Calculated properties

ZrSiO4 [I41/amd], interstitial Mo; HSE06 (remark: a lower state may be missing; less sure for a partly filled d or f shell; the host's gap may be too narrow; this method missed its lab check); (0/2-) CTL above the VBM: 5.52 eV; (0/2-) CTL below the CBM: 0.93 eV
titanium interstitial in hydrogenated SiCN glass, 39 at.% hydrogen, most stable site in each amorphous cell, cell-averaged; r²SCAN (remark: not checked against measurements; the glass is a bond-switching model); (2+/+) CTL above the VBM: 0.50 eV; (+/0) CTL above the VBM: 1.96 eV
cubic Sc2O3 [Ia-3], Al on Sc's site, on the Sc site with 6 O neighbours at a mean 2.12 Å, net spin 1 μB at charge +1 and 0 μB at charge 0, in a metastable form at charge 0; HISS (remark: this method missed its lab check); (+/0) CTL above the VBM: 1.26 eV; (+/0) CTL below the CBM: 5.40 eV
HfSiO4 [I41/amd], Mn on Hf's site, net spin 4 μB at charge -1 and 5 μB at charge -2; r²SCAN (remark: this method missed its lab check); (-/2-) CTL above the VBM: 2.54 eV; (-/2-) CTL below the CBM: 3.45 eV
B3 AlAs, O_As-Si_Al associate, lowest formation energy configuration for each q; DD-r²SCAN (remark: the pair may not be bound; not checked against measurements); (2+/+) CTL above the VBM: 0.27 eV; dε(+2/+1)/dP, referenced to the VBM: -102 meV/GPa; pressure coefficient of the energy separation from the (+2/+1) level up to the CBM: 84 meV/GPa
InAlP2 [P-4m2, #115], point defect Ta_In; r²SCAN with HSE06 band edges (remark: spin-orbit coupling matters here, and is left out; less sure for a partly filled d or f shell); (2+/+) CTL above the VBM: 0.54 eV; (2+/+) CTL below the CBM: 1.72 eV; (+/0) CTL above the VBM: 1.20 eV; (+/0) CTL below the CBM: 1.07 eV
Al2SbAs [P-4m2, #115], point defect Pd_i, atomically ordered alloy; DD-RSH-CAM (remark: a lower state may be missing; spin-orbit coupling matters here, and is left out; less sure for a partly filled d or f shell; this method missed its lab check); (+/0) CTL above the VBM: 0.30 eV; (+/0) CTL below the CBM: 1.12 eV
alpha-quartz GeO2 [P3_121, #152], point defect V_O, total magnetization (μB): 1 for q = +1, 0 for q = 0, metastable minimum for q = +1; HISS (remark: one charge is never the lowest (negative U); this method missed its lab check); (+/0) CTL above the VBM: 1.75 eV; (+/0) CTL below the CBM: 5.16 eV
sinoite (Si2N2O), point defect Bi_Si, spin magnetic moments of 0 and 1 μB in charge states -1 and -2, respectively; DD-r²SCAN (remark: it has rearranged away from the named sites; one charge is never the lowest (negative U)); (-/2-) CTL above the VBM: 6.93 eV; (-/2-) CTL below the CBM: 1.11 eV
MgZn3Se4 [P-43m, #215], point defect Mo_i, atomically ordered alloy; G0W0@r²SCAN + r²SCAN relaxation energies (remark: a lower state may be missing; less sure for a partly filled d or f shell; the host's gap may be too narrow; not converged with the cell's size; not checked against measurements); (+/0) CTL above the VBM: 2.52 eV
zinc-blende GaAs [F-43m, #216], Ga_As-Te_As associate, lowest formation energy configuration for each q; HSE06 (remark: the spin is unsure); (+/0) CTL above the VBM: 0.27 eV; dε(+1/0)/dP, referenced to the VBM: -26 meV/GPa; pressure coefficient of the energy separation from the (+1/0) level up to the CBM: 143 meV/GPa
BiSbTe3 [P2/m, #10], point defect Ba_Sb, atomically ordered alloy; r²SCAN+rVV10 with HSE06 band edges + a hydrogenic model with r²SCAN's band mass (remark: an unsure finite-size correction; spin-orbit coupling matters here, and is left out; this method missed its lab check); (0/-) CTL above the VBM: 0.00 eV; (0/-) CTL below the CBM: 0.60 eV
wurtzite AlN [P6_3mc, #186], Li_Al-Zn_Al associate, lowest formation energy configuration for each q; r²SCAN (remark: the pair may not be bound; not checked against measurements); (-/2-) CTL above the VBM: 1.21 eV; dε(-1/-2)/dP, referenced to the VBM: 1 meV/GPa; pressure coefficient of the energy separation from the (-1/-2) level up to the CBM: 41 meV/GPa
substrate-free 1L 2H-WS2 containing an intralayer Mo interstitial; r²SCAN+rVV10 with spin–orbit coupling (remark: the same atoms are lower as another defect; such values missed their lab check); (+/0) CTL above the VBM: -0.11 eV; (+/0) CTL below the CBM: 1.82 eV; ε(+1/0) vs. vacuum: -5.84 eV; (0/-) CTL above the VBM: 1.89 eV; (0/-) CTL below the CBM: -0.18 eV; ε(0/-1) vs. vacuum: -3.83 eV
sapphire (Al2O3), Zn_Al-Zr_Al associate, lowest formation energy configuration for each q; HSE06 (remark: its two charges lie on unlike sites or axes; not checked against measurements); (0/-) CTL above the VBM: 6.64 eV; dε(0/-1)/dP, referenced to the VBM: 13 meV/GPa; pressure coefficient of the energy separation from the (0/-1) level up to the CBM: 39 meV/GPa
ζ-Nb2O5, point defect Ar_i; HSE06 (remark: a lower state may be missing; the carriers may be the host's own; the host's gap is unsure; the guest may have taken a host atom's site; this method missed its lab check); (4+/3+) CTL above the VBM: 0.57 eV; (4+/3+) CTL below the CBM: 3.52 eV; (3+/0) CTL above the VBM: 1.90 eV; (3+/0) CTL below the CBM: 2.18 eV
amorphous SiOₓ (x = 1.75) containing one interstitial Rh atom, most stable site in each amorphous cell, cell-averaged; DD-PBE0 on r²SCAN geometries (remark: not checked against measurements; the glass is a bond-switching model; charge or spin leaves the guest in some cells; an electronic state is unsure); (3+/2+) CTL above the VBM: 0.51 eV
rhombohedral BaTiO3 [R3m], Pd on Ti's site; r²SCAN with HSE06 band edges (remark: less sure for a partly filled d or f shell; a lower state may be missing; the host's gap is unsure); (2-/3-) CTL above the VBM: 3.48 eV; (2-/3-) CTL below the CBM: 0.48 eV
MgZn7Se8 [F-43m, #216], point defect Pd_i, atomically ordered alloy; r²SCAN with HSE06 band edges (remark: a lower state may be missing; less sure for a partly filled d or f shell; the host's gap may be too narrow); (+/0) CTL above the VBM: 0.77 eV; (+/0) CTL below the CBM: 1.73 eV
inverse spinel Zn2SnO4 [P4_122, #91], point defect Be_Zn, Wyckoff 4a site, 6-fold coordinated by O, mean neighbour distance 2.13 Å; DD-RSH-CAM (remark: the host's gap may be too wide); (+/0) CTL above the VBM: 1.78 eV; (+/0) CTL below the CBM: 2.99 eV
cristobalite-like GeSe2 [I-42d, #122], point defect Ti_i; r²SCAN+rVV10 with HSE06 band edges (remark: a lower state may be missing; less sure for a partly filled d or f shell; a charge may not be stable); (2+/+) CTL above the VBM: 1.16 eV; (2+/+) CTL below the CBM: 1.21 eV; (+/0) CTL above the VBM: 1.25 eV; (+/0) CTL below the CBM: 1.12 eV; (2-/3-) CTL above the VBM: 2.15 eV; (2-/3-) CTL below the CBM: 0.23 eV
HfZrO4 [Pc], Ta on Hf's site next to interstitial H, net spin 1 μB at charge -1 and 0 μB at charge -2, in a metastable form at charge -1; r²SCAN (remark: this method missed its lab check); (-/2-) CTL above the VBM: 3.89 eV; (-/2-) CTL below the CBM: 0.57 eV
an extra W atom in amorphous TiO2, mean over cells' lowest sites; r²SCAN+rVV10 on r²SCAN geometries (remark: not checked against measurements; a learned potential made the glass; charge or spin leaves the guest in some cells; a charge between them is left out, as it didn't stay on the guest); (6+/4+) CTL above the VBM: 2.48 eV
ferroelectric SrBi2Ta2O9, point defect Al_Sr; r²SCAN with HSE06 band edges + a hydrogenic model with r²SCAN's band mass (remark: the host's gap is unsure; this method missed its lab check); (+/0) CTL above the VBM: 3.77 eV; (+/0) CTL below the CBM: 0.00 eV